First-principles data

Rb3Dy2TmO6 [C2/m] by r²SCAN → electron effective mass along [010] 0.55 m₀, electron m* (∥ a) 0.55 m₀, effective electron mass along c* 0.64 m₀
triclinic C14H13N3O2S [P-1, no. 2] by r2SCAN+rVV10 → effective mass of electrons at an angle of 14° to [110] 12 m₀, effective mass of electrons at an angle of 16° to [1−10] 20 m₀